First-principles data

hydroxylated α-cristobalite SiO<sub>2</sub>(101) (single silanols, 4.9 OH/nm²), reaction O-Ge(OEt)3* + Te(SiMe3)2 → O-Ge(OEt)2(Te(SiMe3))* + SiMe3(OEt) (ligand swap with a co-reactant; following O-H* + Ge(OEt)4 → O-Ge(OEt)3* + EtOH; the grafted Ge is bonded to one O of the surface), 1.63 nm² cell by HSE06-D3(BJ)//r2SCAN+rVV10 → calculated band gap of the thin slab before the reaction step (surface states included) 7.05 eV, pre-reaction HOMO level of the slab relative to E<sub>vac</sub> -8.11 eV, vacuum-aligned lowest empty level of the slab before the surface reaction -1.06 eV, calculated E<sub>gap</sub> (thin slab, incl. surface states, TS) 4.52 eV, calculated E<sub>LUMO</sub> − E<sub>HOMO</sub> of the thin slab after the step (surface states counted, any volatile product removed) 4.72 eV, vacuum-referenced highest occupied level of the reacted slab once any volatile product has desorbed -6.03 eV
metal-insulator-metal stack (amorphous Al<sub>2</sub>O<sub>3</sub>, TaN(001) electrodes, O excess of 4.8 atoms/nm²), Al atom (bonded to 1 F at 1.71 Å and 3 O at 1.75 to 1.79 Å; bonded to the added F; 3.5 Å into the amorphous Al2O3 from the electrode's outer plane) at interstitial F (2.0 Å into the amorphous Al2O3 from the electrode's outer plane) in a stack by LAK ΔSCF on r2SCAN geometries (remark: atoms' shifts narrowly missed their lab check; one small model of the interface; the stack has a lower, rebuilt form; the frozen core made Al's shifts 12% off in test molecules) → ΔBE (Al 2p, same atom, with defect minus without) 0.52 eV
gaseous AlO(OH), name: hydroxooxoaluminium by binary-encounter-Bethe (BEB) theory on G0W0 levels//ωB97X-D3(BJ) (remark: not checked against measurements) → Maxwell-averaged electron ionisation rate coefficient ⟨σv⟩ at T<sub>e</sub> = 2 eV 2.1e-16 m³/s, Maxwell-averaged electron ionisation rate coefficient ⟨σv⟩ at T<sub>e</sub> = 3 eV 1.6e-15 m³/s, Maxwell-averaged electron ionisation rate coefficient ⟨σv⟩ at T<sub>e</sub> = 5 eV 1e-14 m³/s, Maxwell-averaged electron ionisation rate coefficient ⟨σv⟩ at T<sub>e</sub> = 10 eV 4.9e-14 m³/s
gas-phase ion-pair formation e⁻ + VCl3(NHMe) → VCl2(NHMe)⁺ + Cl⁻ + e⁻ by CCSD(T)//ωB97X-D3(BJ) (remark: not checked against measurements; some of this molecule's thresholds have a large triples correction; spin-contaminated) → 0 K thermochemical limit for the reaction 8.21 eV
diffusion of the pair of substitutional B and a vacancy on Si sites along the (211) twin boundary in C11b WSi2 by RPBE (remark: not checked against measurements) → defect formation energy at the boundary minus that of the same defect in bulk WSi<sub>2</sub> -1.59 eV
a-InGaZnO (In:Ga:Zn = 4:1:1), O atom (bonded to 3 In and 1 Zn; 3.98 Å from the defect) at interstitial H (charge -1; as a hydroxyl; nearest metals Ga at 2.5 Å, Ga at 2.5 Å, In at 2.6 Å, In at 2.7 Å and In at 2.8 Å) by LAK on r2SCAN geometries (remark: such values missed their lab check; a learned potential made the glass; the structure isn't a minimum in HSE06; metals trap two of the electrons, and in HSE06 such forms are almost never as stable as charge +1) → ¹⁷O C_Q -2.01 MHz
AlN(0001) with 0.75 F per top-layer Al atom, surface Al atom (bonded to F and 3 N; 1.7 Å below the adsorbate-free surface's top heavy atom; one of 2 alike) beside intact adsorbed WF6, coverage 1.00 per nm² by PBEsol ΔSCF on r2SCAN+rVV10 geometries (remark: its lab check passed, but had no case like this; the slab has an unscreened polarization field; the slab's own field lowers the top's lines by roughly 0.55 eV against the substrate's; a bond of the surface opens) → E<sub>B</sub>(Al 2p3/2) − E<sub>B</sub>(substrate Al 2p3/2) -0.35 eV
a-InGaZnO (In:Ga:Zn = 1:3:2), O atom (of a hydroxyl; neighbours Ga at 1.95 Å (which has 4 O), Zn at 2.00 Å (5 O), Zn at 2.22 Å (4 O); H at 1.003 Å; 1.0 Å from the defect) at interstitial H (charge +1; as a hydroxyl; nearest metals Ga at 2.3 Å, Zn at 2.4 Å, Zn at 2.5 Å, Zn at 2.7 Å and Ga at 2.9 Å), 1 eV broadening, energy scale calibrated to ZnO's measured peak by r2SCAN with a full core hole (remark: such values missed their lab check; a learned potential made the glass; includes a lasting rearrangement of the glass) → O K-edge XANES onset energy at σ = 0.25 Mb 534.04 eV, normalized first moment of the O K-edge XAS spectrum over 528–548 eV 539.85 eV, O K-edge XAS peak position (1st of 3 peaks) 536.1 eV, E<sub>peak</sub> (O K-edge XAS, 2nd of 3 peaks) 539.8 eV, position of the 3rd of 3 oxygen K-edge X-ray absorption peaks 546.5 eV
α-GaN, Sc<sub>Ga</sub>–Li<sub>Ga</sub>, net spin 3 μB at charge +1 and 2 μB at charge 0 by HISS (remark: the same atoms are lower as another defect; the spin is unsure; from an extrapolated curve; such barriers missed their lab check, and real ones can be far lower) → classical electron-capture energy barrier from the crossing of the configuration-coordinate curves, initial charge +1 2.05 eV
[WO<sub>2</sub>(C<sub>2</sub>O<sub>4</sub>)(OH)<sub>2</sub>]2- + C<sub>2</sub>H<sub>2</sub>O<sub>4</sub> = [WO<sub>2</sub>(C<sub>2</sub>HO<sub>4</sub>)(C<sub>2</sub>O<sub>4</sub>)(OH)]2- + H<sub>2</sub>O (aqueous), ligand, in any protonation state: oxalate by PBE0-D3(BJ)/SMD//B3LYP-D4 with no outer waters (remark: not checked against measurements, and ωB97M-V/SMD's mean absolute error on binding constants is 9.3 log units) → log_10 K (25 °C) 6.3
Al7 B1 N8 (Cm, monoclinic), Bi<sub>B</sub>, an ordered alloy, with the pure elements as reservoirs by r2SCAN with HSE06 band edges (remark: not converged with the cell's size; not checked against measurements) → defect formation energy at mid-gap 3.89 eV, equilibrium charge state for a mid-gap Fermi level 0.00 e
Zn segregated at the Σ7 (321)[-111] symmetric tilt grain boundary in fcc Ir, one solute atom per 0.83 nm² by GGA-PBEsol (remark: the same calculation in r2SCAN missed its lab check) → E<sub>seg</sub>,min (from a bulk Ir substitutional site, negative if bound) -0.20 eV
Mo1 Si2 (I4/mmm, tetragonal), cleavage through a sheet of As on Si sites in the (001) plane, C11b structure, 2.44 As per nm² or 1 per 4 primitive cells of the plane, neutral cell, cut between atomic planes 1.33 Å apart, with Si outermost on both sides by r²SCAN (remark: not checked against measurements) → change in the work of rigid separation from the pure host value, per arsenic atom -1.62 eV, critical cleavage stress σ<sub>c</sub> for rigid separation 32.8 GPa, relative change in cohesive strength (peak traction) vs. the pure crystal -7.3 %
pre-reactive complex for gas-phase ligand exchange between Ta(CH<sub>3</sub>)F<sub>4</sub> and Al(CH<sub>3</sub>)<sub>3</sub> to form Ta(CH<sub>3</sub>)<sub>2</sub>F<sub>3</sub> and Al(CH<sub>3</sub>)<sub>2</sub>F, singlet by ωB97X-D3(BJ) → Al–F separation for the bond created by the reaction 2.04 Å, Mayer bond order of the Al–F bond formed in the reaction 0.26
adsorbate-free Ge(001)-(2x1), band of the scissor of SiH2 bonded to C and Ge (one mode per cell) at the reacting site after the step SiH3CH3(g) → SiH2CH3* + H* (at the two atoms of one dimer (bare Ge and bare Ge)), 2.6 nm² cell by rev-vdW-DF2 (remark: the product may have lower forms) → harmonic vibrational wavenumber ν̃ 901 1/cm
WO<sub>3</sub> glass, reaction W-O + H2S → W-SH + H-O of one molecule with one W-O bond, at one 1.93 Å bond picked as typical, with the attacked W bonded to 6 O, and the leaving O to 2 W at an angle of 109° to the bond by rev-vdW-DF2 on r2SCAN+rVV10 geometries (remark: the same calculation in r2SCAN+rVV10 missed its lab check on reaction energies; a learned potential made the glass; its cells are open ones, with large voids; the search is unsure in glasses with a metal; the attacked bond doesn't fully break) → reaction energy relative to the gas-phase molecule and the pristine glass (negative = exothermic) 0.09 eV
a-GaZnO (Ga:Zn = 5:1), O atom (bonded to 2 Ga and 1 Zn; 2.79 Å from the defect) at an O vacancy with one H 2.1 Å away (charge -1; as H on metal; the missing O was bonded to 3 Ga; the metals nearest to the vacant site are Ga at 1.5 Å, Ga at 1.7 Å, Ga at 2.5 Å, Ga at 3.5 Å and Zn at 3.5 Å) by r²SCAN (remark: such values missed their lab check; a learned potential made the glass; metals trap two of the electrons) → ¹⁷O C_Q -5.20 MHz, EFG asymmetry parameter η 0.75
diffusion of the pair of substitutional Sn and a vacancy on Al sites along the (112)[1-10] symmetric tilt grain boundary in θ-CuAl2 by RPBE (remark: not checked against measurements) → defect formation energy at the boundary minus that of the same defect in bulk CuAl<sub>2</sub> -1.06 eV
splitting of SiH<sub>3</sub>OC(CH<sub>3</sub>)(CHC(CH<sub>3</sub>)(O))* on Ru(10-11) into co-product adsorbates acetylacetonate (acac*) and SiH<sub>3</sub>*, acac: acetylacetonate by harmonic transition-state theory on r2SCAN+rVV10//rev-vdW-DF2 (remark: the same calculation in rev-vdW-DF2 missed its lab check on barriers; a lower, chelated state may have been missed; the path may rise further; it probably has a faster way to split; only an estimate, as no saddle converged) → log10 of the rate constant of the forward reaction in s⁻¹ at 200 °C 11.8, log10 of the rate constant of the forward reaction in s⁻¹ at 300 °C 12.0, log10 of the rate constant of the forward reaction in s⁻¹ at 400 °C 12.1
cubic ZnS, Na<sub>Zn</sub>–Cl<sub>S</sub>, charge 0, atom: S with 3 Zn at 2.28 Å and 1 Na at 2.56 Å, 2.6 Å from the defect by HSE06 ΔSCF on r2SCAN geometries (remark: such values missed their lab check, which had only other elements) → binding-energy shift of the S 2p photoemission peak from its position in the defect-free material -0.65 eV
Y-substituted polar orthorhombic ZrO<sub>2</sub> with Y on 12.5% of cation sites and 3.12% of the O sites vacant to compensate it, (001) film at 0% biaxial strain, one quasi-random Zr28Y4O62 cell, single domain, axis 1 the long one and 3 along the polarization as counted from fluorite by GGA-PBEsol (remark: not checked against measurements; a more distorted form of the stress-free polar phase is lower) → C11 330 GPa, C22 351 GPa, C33 363 GPa, C23 130 GPa, C13 117 GPa, C12 140 GPa
interstitial O defect in the near-interface region of a SiO<sub>2</sub>/4H-SiC(11-20) stack, 0.6 Å into the amorphous SiO2 from interface 1, bonded to 2 Si at charge +2, bonded to 2 Si at charge -2 by r²SCAN (remark: one site in one model; the defect moves or rebonds away from this site; the same calculation in HSE06 missed its lab check) → disproportionation energy U_eff for 2 D^q → D^(q+1) + D^(q−1), q = +1 -0.33 eV
β-Si<sub>3</sub>N<sub>4</sub> (0001) surface without adsorbates, C atom (bonded to H, O and 2 C; one of 4 alike) of intact adsorbed Ti(OiPr)4, coverage 0.67 per nm² by HSE06 ΔSCF on r2SCAN+rVV10 geometries (remark: not checked against measurements; the surface is metastable, as it has a lower form) → core-level C 1s binding-energy shift (relative to C bonded to H, O and 2 C in gaseous Ti(OiPr)4) 0.65 eV
adsorbate-free Rh (111) facet, Al atom (in CH3Al; bonded to C, and to 3 Rh of the surface) of the adsorbed product of the step AlMe2* → AlMe* + Me* (earlier: AlMe3 monomer dissociates at its bond to Me), coverage 1.01 per nm² by PBEsol ΔSCF on r2SCAN+rVV10 geometries (remark: its lab check passed, but had no case like this; its calibration, in a metal, may not carry over; the product may have lower forms) → Al 2p3/2 core-level binding energy relative to E<sub>F</sub> (calibrated against one experimental peak) 72.24 eV